Calculations on As_Sn^0 in SnSi2As4 (space group P-42m, No. 111) (28-site supercell, all Δμ = 0 relative to the elemental phases) with HSE06 (remark: doubtful: it includes the strain energy of another functional's geometry) yield a defect formation energy of 0.80 eV. Calculations on K_i^0 in LaKGeSe4 (space group P2_1, No. 4) (28-site supercell, all Δμ = 0 relative to the elemental phases) with AM05 (remark: doubtful: it includes the strain energy of another functional's geometry) yield a defect formation energy of -0.30 eV. With r2SCAN+SOC, we obtain for a neutral Pt-on-Ga antisite (site 1 of 3) in Ca2Pt3InGa4 (space group P-4m2) (30-atom cell, from the pure elements) (remark: doubtful: it includes the strain energy of another functional's geometry) a defect formation energy of 0.83 eV. Calculations on Cu_i^0 in In3Cu2Au3Pd (space group P-62m, No. 189) (27-site supercell, all Δμ = 0 relative to the elemental phases) with PET-OMat-S (machine-learned potential) yield a defect formation energy of 0.39 eV. Calculations on V_C^0 (site 2 of 3) in NbSi4C5 (space group I-4m2, No. 119) (50-site supercell, all Δμ = 0 relative to the elemental phases) with r2SCAN (remark: doubtful: the cells may differ in a second way, such as a distortion that only some of them made, so their differences needn't come from the stated change) yield a defect formation energy of 4.41 eV. With PET-MAD-S 1.6 (machine-learned potential), we obtain for Zn_Sb^0 in Zn3Rh4Sb (space group I4/mmm, No. 139) (32-site supercell, all Δμ = 0 relative to the elemental phases) a defect formation energy of -0.05 eV. With r2SCAN, we obtain for V_Sn^0 in Sn3Pt2RhLa3 (space group P31m, No. 157) (27-site supercell, all Δμ = 0 relative to the elemental phases) a defect formation energy of 2.34 eV. With r2SCAN+rVV10, we obtain for a neutral Mo vacancy (site 2 of 2) in MoNCl3 (space group P-1) (40-atom cell, from the pure elements) a defect formation energy of 7.62 eV. With PET-OMat-S (machine-learned potential), we obtain for Si_Ge^0 in GeSi5 (space group P2/c, No. 13) (supercell size: 48 atoms, chemical potential limit: Ge-rich) a defect formation energy of -0.06 eV. With TM, we obtain for V_Ge^0 (next to 4 Ni and 4 Pt) in Ni3Pt3Ge4 (space group Amm2, No. 38) (30-site supercell, all Δμ = 0 relative to the elemental phases) (remark: doubtful: it includes the strain energy of another functional's geometry) a defect formation energy of 2.40 eV. With r2SCAN, we obtain for a neutral Ni-on-Ti antisite in Sc2TiNi9 (space group P4/mmm) (48-atom cell, from the pure elements) a defect formation energy of 2.38 eV. Calculations on H_i^0 in TaHfTiSe6 (space group P3m1, No. 156) (36-site supercell, all Δμ = 0 relative to the elemental phases) with r2SCAN+D3(BJ) yield a defect formation energy of 0.71 eV.